clean W(110), reaction MoCl5 → MoCl4* + Cl* at a full inhibitor layer of trichloro(propyl)silane (bound by Si(nPr)Cl3 → SiC3H7* + 3 Cl*; 1.3 per nm²), supercell area 1.48 nm², p_gas = 10 Pa by transition-state theory on r2SCAN+rVV10 (remark: not checked against measurements; from a constrained structure, not a true saddle; the inhibitors move aside, over an unknown barrier; with estimated vibrations) → decadic logarithm of the reaction probability per incident molecule at 400 °C 0.0
the reaction 11/4 IrSi(s) + IrF6(g) → 5/4 Ir3Si(s) + 3/2 SiF4(g) by optB88-vdW//rev-vdW-DF2 (remark: this method missed its lab check, putting depositions too far uphill) → E_elec(products) − E_elec(reactants) -11.60 eV, thermodynamic driving force as ΔG of reaction at 200 °C, each gas at 1 bar -11.85 eV, thermodynamic driving force as ΔG of reaction at 300 °C, each gas at 1 bar -11.91 eV, thermodynamic driving force as ΔG of reaction at 400 °C, each gas at 1 bar -11.96 eV
zinc-blende BP in F-43m, interstitial As, charge -1, no free-carrier scattering, 1e20 defects/cm³ by PBEsol (partly with r2SCAN force constants) + T-matrix and Boltzmann transport (remark: the same calculation in r2SCAN missed its lab check on dopants that give free carriers; from a small supercell, whose images affect the defect strongly) → lattice contribution to the thermal conductivity at 200 K 198 W m-1 K-1, lattice contribution to the thermal conductivity at 400 K 99.5 W m-1 K-1, lattice contribution to the thermal conductivity at 600 K 72.4 W m-1 K-1
amorphous ternary oxide containing indium and gallium in a mole ratio of 1 to 5, Ga atom (bonded to 5 O; 3.75 Å from the defect) at an O vacancy (charge +2; the missing O was bonded to 1 In and 3 Ga; nearest metals In at 2.0 Å, Ga at 2.2 Å, Ga at 2.4 Å, Ga at 2.8 Å and Ga at 3.3 Å) by HSE06 on r2SCAN geometries (remark: such values missed their lab check; a learned potential made the glass; includes a lasting rearrangement of the glass) → ⁷¹Ga quadrupole coupling constant (C_Q) -22.4 MHz